Simulation summary

r2SCAN+rVV10 shifted to the HSE06 gap predicts that orthorhombic BaIn2Se4 (Fddd) has a refractive index at 589 nm (along a) of 2.76, a refractive index at 589 nm (along b) of 2.56 and a refractive index at 589 nm (along c) of 2.53.
r2SCAN+rVV10 shifted to the HSE06 gap predicts that Ba3EuBr4F4 (P4mm) has a refractive index at 589 nm (across c) of 1.76 and a refractive index at 589 nm (along c) of 1.75.
r2SCAN+rVV10 shifted to the HSE06 gap predicts that monoclinic Al2GaTe3 (C2/m) has a refractive index at 589 nm (at 8° from c) of 3.11, a refractive index at 589 nm (along b) of 3.14 and a refractive index at 589 nm (nearly perpendicular to the bc plane) of 3.20.
r2SCAN+rVV10 shifted to the HSE06 gap gives monoclinic C10H10Br2Cl4CuN2 (C2/c) a refractive index at 589 nm (at 22° from c) of 1.72, a refractive index at 589 nm (along b) of 1.79 and a refractive index at 589 nm (at 19° from a) of 1.82.
r2SCAN shifted to the HSE06 gap+SOC predicts that monoclinic Ba2O6SrU (P21/c) has a refractive index at 589 nm (at 48° from c) of 1.95, a refractive index at 589 nm (along b) of 1.95 and a refractive index at 589 nm (at 13° from a) of 1.97.
r2SCAN+rVV10 shifted to the HSE06 gap predicts that Na2RaSnS4 (I-42m) has a refractive index at 589 nm (across c) of 2.19 and a refractive index at 589 nm (along c) of 2.18.
r2SCAN+rVV10 shifted to the HSE06 gap predicts that rhombohedral K4NpSe8Y3 (R-3m) has a refractive index at 589 nm (across c) of 2.61 and a refractive index at 589 nm (along c) of 2.27.
r2SCAN+U shifted to the HSE06 gap predicts that tetragonal MoO6Sr2Ta (I4/m) has a refractive index at 589 nm (across c) of 2.39 and a refractive index at 589 nm (along c) of 2.48.
r2SCAN+rVV10 shifted to the HSE06 gap predicts that FrAuBr2Cl (I4/mmm) has a refractive index at 589 nm (across c) of 1.31 and a refractive index at 589 nm (along c) of 2.09.
r2SCAN shifted to the HSE06 gap predicts that orthorhombic GeN5NbY2 (Cmc21) has a refractive index at 589 nm (along a) of 3.37, a refractive index at 589 nm (along b) of 3.11 and a refractive index at 589 nm (along c) of 3.11.
r2SCAN+rVV10 shifted to the HSE06 gap predicts that hexagonal AsFrSn (P63mc) has a refractive index at 589 nm (across c) of 4.29 and a refractive index at 589 nm (along c) of 3.35.
r2SCAN+rVV10 shifted to the HSE06 gap gives monoclinic PuRb3S6Sc2 (C2/m) a refractive index at 589 nm (nearly perpendicular to the ab plane) of 2.14, a refractive index at 589 nm (at 4° from a) of 2.36 and a refractive index at 589 nm (along b) of 2.36.
r2SCAN+rVV10 shifted to the HSE06 gap gives triclinic PS4Sc (P-1) a refractive index at 589 nm (at 28° from c) of 2.40, a refractive index at 589 nm (at 24° from b) of 2.52 and a refractive index at 589 nm (nearly perpendicular to the bc plane) of 2.67.
r2SCAN shifted to the HSE06 gap predicts that triclinic AlAs2KO7 (P-1) has a refractive index at 589 nm (at 51° from b) of 1.67, a refractive index at 589 nm (at 41° from a) of 1.68 and a refractive index at 589 nm (at 49° from b) of 1.71.
r2SCAN shifted to the HSE06 gap predicts that monoclinic Cs2HfO12W3 (C2) has a refractive index at 589 nm (along b) of 2.04, a refractive index at 589 nm (along a) of 2.10 and a refractive index at 589 nm (perpendicular to the ab plane) of 2.15.
r2SCAN shifted to the HSE06 gap gives trigonal CrO8RbSe2 (P-3) a refractive index at 589 nm (across c) of 1.74 and a refractive index at 589 nm (along c) of 1.73.